Simulation summary

Formula  Case  Theory  Remark  Result
reaction Ru(Me-amd)2(CO)2* → Ru(Me-amd)(CO)2* + Me-amd* on Ru(0001)  Me-amd: N,N'-dimethylacetamidinate  harmonic transition-state theory on r²SCAN+rVV10//rev-vdW-DF2  the same calculation in rev-vdW-DF2 missed its lab check on barriers; DFT didn't follow the whole path  decadic logarithm of the forward rate coefficient in s⁻¹ at 200 °C 9.6; decadic logarithm of the forward rate coefficient in s⁻¹ at 300 °C 10.4; decadic logarithm of the forward rate coefficient in s⁻¹ at 400 °C 10.9
reaction Rh(CH2CHCHCH2)(Cp)* + H* → Rh(CH2CHCHCH2)* + CpH* on Rh(111)  -  harmonic transition-state theory on optB88-vdW//rev-vdW-DF2  the same calculation in rev-vdW-DF2 missed its lab check on barriers; an adsorbate's ring lies on the surface, and has nearly left its metal; the saddle is only one stage's, and another may be higher; a lower path, on which other bonds change too, may exist; DFT didn't follow the whole path  log10 of the forward rate coefficient in s⁻¹ per surface site at 200 °C, for unit coverages of the reactants -2.7; log10 of the forward rate coefficient in s⁻¹ per surface site at 300 °C, for unit coverages of the reactants 0.0; log10 of the forward rate coefficient in s⁻¹ per surface site at 400 °C, for unit coverages of the reactants 1.9